DFT results

Lu$_{10}$Mn$_{12}$CuC$_{18}$ (space group R3m, No. 160)
functional: DFT (r2SCAN)
calculated density: 8.91 g/cm³
decomposition energy ΔE$_{d}$ (compound minus competing phases): 98 meV per atom
cohesive energy of the solid: 5.69 eV/atom
density of states at the Fermi energy: 0.09 per eV per atom

Cr2O3F (space group Cc)
functional: r2SCAN+U+rVV10
net magnetization: 0.83 μB/atom